- Tl3BS3 (P21/m): hybrid DFT (HSE06) calculated direct band gap 2.03 eV, bandgap calculated with spin–orbit coupling (SOC) 1.64 eV
- tetragonal Ga$_2$CuLiTe$_4$ (I-4, no. 82): strained cells' levels (r2SCAN, without spin-orbit coupling) electron deformation potential 4.2 eV
- monoclinic HfCaGeO$_5$ (C2/c, no. 15): DFT (r2SCAN) optical dielectric constant calculated with r2SCAN 3.53
- tetragonal FeTi$_4$ (I4/m, no. 87): DFT (r2SCAN) modulus of rigidity 48 GPa, Young's modulus 126 GPa